{"formula": "barium yttrium oxide Ba2Y2O5", "sg": "P21/c", "xc": "optB88-vdW", "remark": "doubtful: the cell's symmetry or starting geometry may have kept it from a lower structure", "theoretical band gap [eV]": 2.88}
{"formula": "WRh intermetallic", "sg": "Amm2", "xc": "DFT (LDA)", "theoretical band gap [eV]": 0.00, "experimental value": "WRh (phase not stated): band gap 0 eV (a metal, no gap)"}